First-principles data

We ran LAK ΔSCF on r²SCAN geometries on an In atom (neighbours O at 2.04, 2.14, 2.28, 2.41 and 2.58 Å; H at 1.78 Å; nearest metal In at 3.14 Å; 1.78 Å from the defect) at an O vacancy holding one H (charge -1; as H on metal; the missing O was bonded to 2 In and 1 Zn; nearest metals Zn at 1.4 Å, Ga at 1.5 Å, In at 2.4 Å, Zn at 2.9 Å and Zn at 3.5 Å) in a-InGaZnO₄ obtained at a quenching rate of 3 K ps⁻¹ (remark: not checked against measurements; a learned potential made the glass; metals trap two of the electrons, and in HSE06 such forms are almost never as stable as charge +1; without the cell's charged background, about 0.2 eV higher per unit of positive charge) and found that its ΔBE(In 3d) relative to the In mean in the defect-free film is 0.23 eV.
When SiH3(NEt2) adsorbed on bare Mo(110) (0.89 intact molecules per nm²) is calculated with r²SCAN+rVV10 (remark: at best metastable, as a reacted form is lower in r2SCAN+rVV10), the E_def(surface) is 0.18 eV, the molecular deformation energy on adsorption is 2.17 eV, the interaction energy of adsorbate and substrate frozen in their adsorbed geometries is -5.75 eV and the ΔEc,nl on adsorption (nonlocal dispersion term) is -0.69 eV.
We ran DD-PBE0 on HSE06 geometries on Ti on Sn's site in rutile SnO2 (P42/mnm) (charge +1, spin 1/2, about C2v symmetry, nucleus: O with 1 Ti at 1.97 Å and 2 Sn at 2.09 Å, 2.79 Å from the atom with the most spin, mean of 4 alike) and found that its ¹⁷O hyperfine coupling (Axx + Ayy + Azz)/3 is -3.14 MHz, its anisotropic ¹⁷O hyperfine coupling constant b (A∥ = a + 2b) is -4.16 MHz, its ¹⁷O nuclear quadrupole coupling e²Qq/h is 4.39 MHz and its integrated spin magnetization in the atom's Voronoi volume is 0.022 electrons.
We ran transition-state theory on rev-vdW-DF2//r²SCAN+rVV10 on (dimethylamino)trimethylsilane adsorbed on Si(100)-(2×1):H with one H per dimer atom (1.18 nm² slab cell, gas phase at 10 Pa) (remark: not checked against measurements) and found that its log10(equilibrium coverage) of the molecularly adsorbed species at 250 °C, as a fraction of sites and with reactions neglected is -9.2.
We ran scalar-relativistic r²SCAN on an isolated pair of neutral Cl and Nb atoms (lowest electronic state found) and found that its HOMO energy at 0.25 Å is -5.21 eV, its HOMO energy at 0.3 Å is -5.04 eV, its HOMO energy at 0.35 Å is -4.73 eV, its HOMO energy at 0.4 Å is -3.76 eV, its HOMO energy at 0.45 Å is -3.69 eV and its HOMO energy at 0.5 Å is -3.74 eV.
When the gas-phase ion-pair formation e⁻ + Rh(SiH3)(CO)3 → Rh(SiH3)(CO)2⁻ + CO⁺ + e⁻ is calculated with PBE0-D3(BJ)//ωB97X-D3(BJ) (remark: not checked against measurements), the thermochemical onset at 0 K is 13.76 eV.
When gaseous HfCpCl⁻ (doublet, anion of: chloro(cyclopentadienyl)hafnium) is calculated with ωB97X-D3(BJ), the Hirshfeld charge on Hf is -0.09 e, the Hirshfeld charge of the cyclopentadienyl ligand is -0.52 e, the Hirshfeld charge on Cl is -0.39 e, the Hf Hirshfeld spin population is 0.79, the Hirshfeld spin population ρs(Cp) is 0.21 and the Cl Hirshfeld spin population is 0.00.
We ran rev-vdW-DF2 on Ru(CO)₅* on H-precovered Ru(0001), 7.5 H nm⁻² (surface cell area 1.59 nm²) (remark: a ligand is bound by another atom than usual; it may split as it lands) and found that its Bader net charge Q_ads is -1.12 e, its adsorption-induced work function change is 0.28 eV and its highest-frequency harmonic mode of the adsorbate is 2031 cm^-1.
We ran ωB97M-V//ωB97X-D3(BJ) on gaseous Mg(NH2)(OiPr) (name: amido(isopropoxo)magnesium) and found that its energy of the relaxed cation relative to the cation at the neutral geometry is -0.26 eV.
When a 6-atom Mo cluster on the bare TiN(100) surface (lowest-energy structure found, unreacted with the surface) is calculated with r²SCAN+rVV10 (remark: this method missed its lab check; the program warned about an electronic state), the E_(N−1) + E1 − EN (adsorbed clusters and isolated adatom) is 2.74 eV.
We ran HSE06 on r²SCAN+rVV10 geometries on lanthanum-doped wurtzite GaN (33.3% of cation sites) ((0001) thin film under -1% biaxial strain, one quasirandom Ga₃₂La₁₆N₄₈ supercell) (remark: this method missed its lab check) and found that its calculated band gap (counting any defect levels) is 2.31 eV.
We ran HSE06 on r²SCAN geometries on an O atom (bonded to 2 In and 2 Zn; 3.34 Å from the defect) at an O vacancy (charge 0; the missing O was bonded to 2 In and 2 Zn; nearest metals Zn at 1.6 Å, In at 2.0 Å, Zn at 2.1 Å, In at 2.3 Å and Zn at 3.4 Å) in amorphous In-Zn oxide (In:Zn = 1:1) (remark: such values missed their lab check; a learned potential made the glass; it may ionize in a larger cell) and found that its NQCC C_Q for ¹⁷O is 2.03 MHz.
We ran rev-vdW-DF2//r²SCAN+rVV10 on the ligand transfer O* + NbCl5 → O-NbCl4* + Cl*, which hands Cl to a top Si atom (originally bonded to 4 O) on a-SiO₂ with free OH at 1.4 per nm² (1.45 nm² surface cell) (remark: not checked against measurements; one patch of a glass that a learned potential made; the site is in a strained three-membered ring; the surface is metastable, as it has a lower form) and found that its binding energy of the reactant on the surface before reaction (negative if bound) is -0.80 eV and its ΔE_rxn (separated reactants → product) is -1.40 eV.
When Au on Ga's site in CuAu-ordered GaAlAs2 (P-4m2) (an ordered alloy) is calculated with r²SCAN with HSE06 band edges (remark: spin-orbit coupling matters here, and is left out; less sure for a partly filled d or f shell), the ε(0/−1) − Ev is 0.61 eV, the Ec − ε(0/−1) is 1.24 eV, the ε(−1/−2) − Ev is 1.04 eV and the Ec − ε(−1/−2) is 0.80 eV.
We ran rev-vdW-DF2 on adsorbed cyclo[CCCHCHCH] on the Ru/Si-terminated CsCl-type RuSi(110) surface and found that its Bader net charge Q_ads is -1.45 e, its adsorption-induced work function change at a coverage of one adsorbate per 0.97 nm² is -0.45 eV and its highest-frequency harmonic mode of the adsorbate is 3126 cm^-1.
We ran r²SCAN+rVV10 on single Ni atom on freestanding GaS monolayer with one S vacancy in the top S layer (transition state for permeation through the layer) and found that its deformation energy of the sheet is 0.88 eV.
We ran HSE06 on near-interface O vacancy in SiO₂/Si(111) (at a depth of 3.8 Å in amorphous SiO₂ from interface 2, 2-fold coordinated by Si) (remark: one site in one model; one charge is only metastable; this method missed its lab check; includes rebonding) and found that its ΔQ = (Σ mi ΔR_i²)^½ between charge states +1 and 0 is 13.0 amu^½ Å.
When Al(CH₃)₂F/Al₃Ta(110) (Al-terminated) is calculated with detailed balance with unit sticking on RPBE//rev-vdW-DF2 (remark: the same calculation in rev-vdW-DF2 missed its lab check on binding energies), the log10 of the rate constant for desorption in s⁻¹ at 200 °C is 10.9, the log10 of the rate constant for desorption in s⁻¹ at 300 °C is 12.2 and the log10 of the rate constant for desorption in s⁻¹ at 400 °C is 13.0.
When attack by H₂O₂, with retention of its O–O bond, that ruptures the Ga–O bond of a GaF₂(H₂O)-OGa(OH)₂(H₂O) cluster representing Ga₂O₃ in aqueous medium (with 3 extra explicit water molecules and 1 M etchant, route where the new group first attaches to the metal) is calculated with PBE0-D3(BJ)/SMD//B3LYP-D4 (remark: this method missed its lab check; includes the metal's uptake of water; the metal may hold too few waters; forms with a further bridge, which can be much lower, were left out), the reactant-complex free energy at 25 °C, referenced to the free reactants is -15.6 kJ mol⁻¹, the Gibbs free energy change at 25 °C from the separated reactants to transition state 1 (Ga-O bond-forming step) is 5.1 kJ mol⁻¹, the Gibbs free energy change from the separated reactants to the bond-intact intermediate bearing a new non-water ligand on the metal center at 25 °C is -2.9 kJ mol⁻¹, the G_rel(TS2) at 25 °C (Ga–O bond rupture, isolated reactants = 0) is 34.4 kJ mol⁻¹ and the ΔGPC relative to isolated reactants (T = 25 °C) is 11.8 kJ mol⁻¹.
We ran r²SCAN-D4//ωB97X-D3(BJ) on the gas-phase dissociative ionization e⁻ + 1,2,4,5-C6H2F4 → C6HF4 (SMILES Fc1[c]c(F)c(F)cc1F) + H⁺ + 2 e⁻ (parent molecule: 1,2,4,5-tetrafluorobenzene) and found that its thermochemical onset at 0 K is 18.42 eV.
We ran r²SCAN+rVV10 on the band of the bend of OH bonded to Ge (the higher in wavenumber of 2 such; one mode per cell) at the reacting site after the step O-H* + HfCl4 → O-HfCl3* + HCl on Ge(100)-(2×1), with one OH and one H on each dimer, and every OH on the same side of the row (1.3 nm² cell) (remark: not checked against measurements; this method's intensities are noisy on Si and Ge, and weak ones by twofold or more; the product may have lower forms) and found that its surface-normal component of the infrared intensity per cell is 33 km/mol.
When Sc₃NiSi₃ (C2/m, no. 12) (r2SCAN-optimized geometry with lattice parameters b < a < c) is calculated with PBEsol + Boltzmann transport with a constant mean free path (remark: not checked against measurements), the transverse orbital magnetoresistance ratio averaged over three axes for field times mean free path of 100 T nm is 2.1 %, the transverse orbital magnetoresistance ratio averaged over three axes for field times mean free path of 1000 T nm is 47 %, the orbital Δρ∥/ρ0 averaged over three axes at Bℓ = 100 T·nm is 1.2 % and the orbital Δρ∥/ρ0 averaged over three axes at Bℓ = 1000 T·nm is 28 %.
We ran r²SCAN+rVV10 on P(NMe2)3 adsorbed on hydroxylated α-Al2O3(0001), with 15.3 bridging OH per nm² (0.73 intact molecules per nm²) and found that its sum of the net atomic Bader charges over the adsorbate is 0.06 e and its adsorption-induced vacuum level shift is 0.10 eV.
We ran DD-r²SCAN on Cd on Si's site in β-Si3N4 (P63/m) (in its lowest form at each charge) (remark: the supercell may bias an open shell's anisotropy; not checked against measurements) and found that its lowest eigenvalue of the elastic dipole tensor in charge state -1, with the Fermi level at the VBM (positive for lattice expansion) is 19.6 eV, its intermediate principal double-force moment of the defect (elastic dipole, positive = expansive), charge -1, Fermi level at the top of the valence band is 27.1 eV and its largest elastic dipole eigenvalue at charge -1, Fermi energy at the valence-band maximum (positive if the lattice expands) is 31.6 eV.